Computed values

formula	symmetry	case	theory	remark	result
the aqueous equilibrium [Fe(H2O)6]³⁺ + C2H4O7P2⁴⁻ ⇌ [Fe(C2H5O7P2)(OH)(H2O)3]⁻ + 2 H2O	-	ligand, in any protonation state: 1-hydroxyethane-1,1-diphosphonate	ωB97M-V/SMD//B3LYP-D4 with no outer waters	this method missed its lab check; the method's mean absolute error on like measurements is 8.1 log units	log10 of the complex formation constant at 25 °C 54.6; standard Gibbs free energy of reaction at 25 °C -311.5 kJ mol⁻¹
amorphous In-Ga-Zn oxide (In:Ga:Zn = 2:1:2)	-	O atom (of a hydroxyl; neighbours Zn at 1.94 Å (which has 4 O), In at 2.06 Å (5 O); H at 0.979 Å; 0.98 Å from the defect) at interstitial H (charge +1; as a hydroxyl; nearest metals Zn at 2.5 Å, Zn at 2.5 Å, Zn at 2.5 Å, In at 2.6 Å and In at 2.7 Å)	LAK on r²SCAN geometries	such values missed their lab check; a learned potential made the glass; the structure isn't a minimum in HSE06; the sign means little, as η is near 1	nuclear quadrupole coupling constant C_Q of ¹⁷O -5.55 MHz; quadrupole asymmetry parameter η 0.94
Al(CH3CH(CH2)CH3)Br2(ads) on Al3Ta(110) with outermost Al layer	-	-	optB88-vdW//rev-vdW-DF2	the same calculation in rev-vdW-DF2 missed its lab check on binding energies	harmonic Gibbs free energy of adsorption at 10 Pa and 200 °C -0.82 eV; harmonic Gibbs free energy of adsorption at 10 Pa and 300 °C -0.53 eV; harmonic Gibbs free energy of adsorption at 10 Pa and 400 °C -0.25 eV
cubic Mo	Im-3m	S interstitial at the 1/2⟨111⟩ 71° mixed dislocation, b = 1/2⟨111⟩, ξ ∥ ⟨111⟩, (110) glide plane, defect repeated periodically every 8.1 Å along the line	r²SCAN on PBEsol geometries	this method missed its lab check in other metals	defect–dislocation binding energy, positive for attraction 4.81 eV
gas-phase ion-pair formation e⁻ + PPhCl2 → PPhCl⁺ + Cl⁻ + e⁻	-	-	r²SCAN-D4//ωB97X-D3(BJ)	not checked against measurements	thermochemical threshold at 0 K 7.13 eV
an isolated pair of neutral Sb and Xe atoms	-	lowest electronic state found, relative to the separate atoms	scalar-relativistic CCSD(T)	not checked against measurements	E_int at R = 2.4 Å 3.033 eV; E_int at R = 2.6 Å 2.030 eV; E_int at R = 2.8 Å 1.483 eV; E_int at R = 3 Å 0.850 eV; E_int at R = 3.25 Å 0.408 eV; E_int at R = 3.5 Å 0.183 eV
bond scission in Ta(CH3O)3(NH)* to give Ta(CH3O)3* and NH* on the N-terminated ε-TaN(10-11) slab	-	-	r²SCAN+rVV10//rev-vdW-DF2	this method puts whole depositions too far uphill	ΔE_rxn (species adsorbed separately) 0.02 eV
extra In atom in organosilicate glass (SiCOH) with one methyl group to three Si	-	midgap Fermi level	r²SCAN	not checked against measurements; the glass is a bond-switching model	lowest-energy charge state 1 e
wurtzite AlN co-doped with Be (4.17% of cation sites) and Hf (4.17% of cation sites)	-	fully relaxed, single Al44Be2Hf2N48 SQS	r²SCAN+rVV10	-	ECN(N) 4.0; mean bond distance of N to its bonded neighbours 1.892 angstrom
subsurface interstitial N under the W(110) surface	-	the most weakly bound atom of an adsorbed layer of 5.3 N atoms/nm² (3 per cell), with the others left on the surface, most stable site up to 2.15 Å deep	rev-vdW-DF2	-	magnitude of the largest host-atom displacement from all N in the simulation cell 0.82 angstrom; total host strain energy E_strain from all N atoms in the cell 2.58 eV
Mo(NtBu)2(NMe2)2 adsorbed on Si(100)-(2×1), with one OH and one H on each dimer, and every OH on the same side of the row	-	adsorbed without dissociation, 0.42/nm²	r²SCAN+rVV10	not checked against measurements; at best metastable, as a reacted form is lower in r2SCAN+rVV10	adsorption energy, defined as E(adsorbate/surface) − E(surface) − E(free adsorbate) -1.00 eV
gaseous GeH(NMe2)	-	name: (dimethylamido)hydridogermanium	r²SCAN-D4//ωB97X-D3(BJ)	not checked against measurements	VIE 8.51 eV; adiabatic ionisation potential (AIP) 8.18 eV; adiabatic electron affinity 0.40 eV; vertical detachment energy (VDE) of the anion 0.64 eV
SiMe3(NEt2) adsorbed on Ru(0001), with a full layer of H in fcc hollows	-	adsorbed without dissociation, 0.99/nm²	rev-vdW-DF2	not checked against measurements; at best metastable, as a reacted form is lower in r2SCAN+rVV10	adsorption energy, defined as E(adsorbate/surface) − E(surface) − E(free adsorbate) -0.64 eV
isolated neutral Ca–Cd atom pair	-	Cd → Ca (at rest), vs. E_lab, classical scattering on the repulsive part of V(r), lowest state found	scalar-relativistic r²SCAN	not checked against measurements	nuclear stopping cross section at 380 eV 637 eV Å²; nuclear stopping cross section at 1141 eV 1140 eV Å²; nuclear stopping cross section at 3805 eV 2030 eV Å²; nuclear stopping cross section at 11415 eV 3060 eV Å²
orthorhombic Si2N2O	Cmc21	Fe_Si defect, charge -1, spin 5/2, about C1 symmetry, nucleus: Fe with 1 O at 1.82 Å and 3 N at 1.89 to 1.91 Å, part of the defect and with the most spin	r²SCAN on HSE06 geometries	-	integrated spin magnetization in the atom's Voronoi volume 4.033 electrons
rutile MgF2	-	Zn_i defect	G0W0 from r²SCAN + r²SCAN relaxation energies	a lower state may be missing; the guest may have taken a host atom's site; an unsure finite-size correction; the host's gap may be too narrow; not converged with the cell's size; not checked against measurements	trap level Et − Ev (+2/0) 8.52 eV